Calculated properties

* 4H-silicon carbide(101̄0) surface, 10.7 Å film, hydrogen-capped: LDA electron affinity 2.64 eV
* zinc tungstate(001) surface (P2/c), 9.8 Å film: HSE06@PBE electron affinity 4.30 eV